When N incorporated on the C sublattice next to a missing C atom (NC–VC) in 4H-SiC (4H polytype, charge 0, spin 1/2, on the hexagonal site of C and the quasi-cubic site of C, about Cs symmetry, nucleus: C with 4 Si at 1.87 to 1.90 Å, 1.88 Å from the atom with the most spin, mean of 2 alike) is calculated with r2SCAN on HSE06 geometries (remark: in a test radical the isotropic part was over 25% off the all-electron value), the isotropic ¹³C hyperfine coupling constant is 29.6 MHz and the b(¹³C) (where A∥ = a + 2b) is 7.59 MHz.

We ran PBEsol on HSE06 geometries on a substitutional Cl impurity (ClC) in C in Fd-3m, no. 227 (charge +2, spin 1/2, about C3v symmetry, nucleus: C with 4 C at 1.54 to 1.55 Å, 2.54 Å from the atom with the most spin, mean of 6 alike) and found that its isotropic ¹³C hyperfine coupling constant is 5.00 MHz, its b(¹³C) (where A∥ = a + 2b) is 0.94 MHz and its local spin population from Voronoi analysis is 0.006 electrons.